{"compound": "C4H6Ag2Mo4N6O13", "space_group": "P-1", "method": "r²SCAN+rVV10", "electron mass within layers [m_e]": 21, "electron density of states mass [m_e]": 11, "effective density of conduction states at 300 K [per cm³]": 9.7e+20, "distance to the next conduction band [eV]": 0.41, "hole mass [m_e]": 5.4, "hole mass within layers [m_e]": 3.7}
{"compound": "orthorhombic La₂Mg₄NiAg", "space_group": "Amm2", "method": "r2SCAN meta-GGA", "resistivity times mean free path along worst axis [×10⁻¹⁶ Ω m²]": 35.7}
{"compound": "tetragonal CoAu₅", "space_group": "P4/mmm", "method": "r2SCAN meta-GGA", "elastic constant (C11) [GPa]": 206, "elastic constant (C12) [GPa]": 119, "elastic constant (C13) [GPa]": 138, "elastic constant (C33) [GPa]": 167, "elastic constant (C44) [GPa]": 27.9, "elastic constant (C66) [GPa]": 12.5}
{"compound": "C14H19NO2", "space_group": "P21", "method": "r²SCAN+rVV10", "hole mass (at 3° from [10−1]) [m_e]": 10, "hole mass (along b) [m_e]": 18, "hole mass (at 14° from [101]) [m_e]": 25}
{"compound": "rhombohedral PtInGe", "space_group": "R3̄m", "method": "r2SCAN meta-GGA", "reflectance (450 nm) [%]": 56, "reflectance (550 nm) [%]": 50, "reflectance (633 nm) [%]": 57, "reflectance (650 nm) [%]": 59}
{"compound": "orthorhombic RhSn₄", "space_group": "Ccce", "method": "r2SCAN meta-GGA", "interband ε2 (0.5 eV)": 67, "interband ε2 (0.75 eV)": 60, "interband ε2 (1 eV)": 41, "interband ε2 (1.25 eV)": 34, "interband ε2 (1.5 eV)": 32, "interband ε2 (2 eV)": 34}
{"compound": "Ca2PaPuAs4", "space_group": "P2/m", "method": "r²SCAN+rVV10", "formation energy [eV per atom]": -1.4}
{"compound": "Li3ClF2", "space_group": "Immm", "method": "r²SCAN+SOC", "valence spin splitting [meV]": 0.00, "valence spin splitting coefficient α [eV Å]": 0.00, "conduction spin splitting [meV]": 0.00, "conduction spin splitting coefficient α [eV Å]": 0.00}
{"compound": "triclinic C₁₈H₁₃Br₃N₂O", "space_group": "P1̄", "method": "r²SCAN+rVV10", "mean Bader charge (C) [e]": 0.16, "mean Bader charge (H) [e]": 0.09, "mean Bader charge (O) [e]": -1.22, "mean Bader charge (N) [e]": -1.21, "mean Bader charge (Br) [e]": -0.13}
{"compound": "orthorhombic Sc₃CuAl", "space_group": "Cmcm", "method": "r2SCAN meta-GGA", "density [g/cm³]": 3.78}
{"compound": "Gd4GeO8", "space_group": "Pnma", "method": "r²SCAN shifted to the HSE06 gap", "refractive index at 589 nm (along a)": 1.98, "refractive index at 589 nm (along b)": 1.97, "refractive index at 589 nm (along c)": 2.01, "measured": "Gd4GeO8 (phase not stated): refractive index = 1.975"}
{"compound": "orthorhombic ScNiAl", "space_group": "Pnma", "method": "r2SCAN meta-GGA", "mean Bader basin volume (Sc) [Å³]": 11.3, "mean Bader basin volume (Ni) [Å³]": 25.0, "mean Bader basin volume (Al) [Å³]": 11.0}
{"compound": "monoclinic Sr₈CoMn₂N₈", "space_group": "C2/m", "method": "r2SCAN meta-GGA", "plasma frequency [eV]": 1.01, "rms Fermi velocity [×10⁵ m/s]": 1.78, "resistivity times mean free path [×10⁻¹⁶ Ω m²]": 92.2, "lowest plasma frequency [eV]": 0.12, "highest plasma frequency [eV]": 1.71, "resistivity times mean free path along best axis [×10⁻¹⁶ Ω m²]": 32.5}
{"compound": "monoclinic Ba₂Mg₂As₃", "space_group": "C2/m", "method": "r²SCAN+rVV10", "electron density of states mass [m_e]": 1.7, "effective density of conduction states at 300 K [per cm³]": 5.4e+19, "distance to the next conduction band [eV]": 0.27, "hole mass [m_e]": 0.74, "hole density of states mass [m_e]": 1.3, "effective density of valence states at 300 K [per cm³]": 3.6e+19}
{"compound": "tetragonal SrAgGaSn₂", "space_group": "I4̄m2", "system": "119Sn Mössbauer spectrum", "method": "r2SCAN meta-GGA", "isomer shift against CaSnO3 or SnO2 (Sn) [mm/s]": 1.94, "quadrupole splitting (Sn) [mm/s]": 0.97, "field gradient Vzz (Sn) [×10²¹ V/m²]": -11.7, "field gradient's asymmetry (Sn)": 0.08}
{"compound": "tetragonal BaC₄O₄", "space_group": "I4/mcm", "method": "r²SCAN+SOC", "valence spin splitting [meV]": 0.00, "valence spin splitting coefficient α [eV Å]": 0.00, "conduction spin splitting [meV]": 0.00, "conduction spin splitting coefficient α [eV Å]": 0.00}
{"compound": "orthorhombic Y₂RhPt₅", "space_group": "Pbam", "method": "r2SCAN meta-GGA", "absorption of a small sphere in water (400 to 700 nm) [μm²/μm³]": 10, "absorption of a small sphere in water (700 to 1350 nm) [μm²/μm³]": 6.0}
{"compound": "C8H34Co4N4O18P6", "space_group": "P-1", "method": "r²SCAN+rVV10", "mean Bader basin volume (N) [Å³]": 10.8, "mean Bader basin volume (H) [Å³]": 6.2, "mean Bader basin volume (Co) [Å³]": 11.8, "mean Bader basin volume (C) [Å³]": 8.6, "mean Bader basin volume (P) [Å³]": 3.8, "mean Bader basin volume (O) [Å³]": 17.2}
{"compound": "trigonal PrCrTeO₆", "space_group": "P3̄1c", "method": "r²SCAN+U", "remark": "4f levels left out; 4f moments left out", "gap slope with pressure [meV/GPa]": 18.5, "calculated gap slope with log volume [eV]": -2.75, "calculated least direct gap slope with log volume [eV]": -2.82, "log moment slope with log volume": 0.13, "hydrostatic bulk modulus [GPa]": 148}
{"compound": "BiScF6", "space_group": "R-3", "method": "r²SCAN shifted to the HSE06 gap+SOC", "refractive index at long wavelengths": 1.57, "electronic permittivity": 2.45, "refractive index at 589 nm": 1.59, "birefringence at long wavelengths": 0.006, "birefringence at 589 nm": 0.006, "Abbe number": 38}
{"compound": "orthorhombic Cu₅Zn", "space_group": "Amm2", "method": "r2SCAN meta-GGA", "reflectance (450 nm) [%]": 65, "reflectance (550 nm) [%]": 74, "reflectance (633 nm) [%]": 79, "reflectance (650 nm) [%]": 80}
{"compound": "monoclinic Na₂S₃", "space_group": "C2/c", "method": "HSE06 hybrid DFT", "calculated least direct gap [eV]": 2.14, "calculated band gap with spin-orbit coupling [eV]": 2.11}
{"compound": "rhombohedral Li₂ScInCl₆", "space_group": "R3̄", "method": "r²SCAN+rVV10", "mean electron effective mass [electron masses]": 2.50}
{"compound": "monoclinic K₃PmBi₂Se₆", "space_group": "C2/m", "method": "r²SCAN+rVV10", "electron density of states mass [m_e]": 0.93, "effective density of conduction states at 300 K [per cm³]": 2.2e+19, "distance to the next conduction band [eV]": 0.76, "hole mass [m_e]": 0.97, "hole density of states mass [m_e]": 5.6, "effective density of valence states at 300 K [per cm³]": 3.3e+20}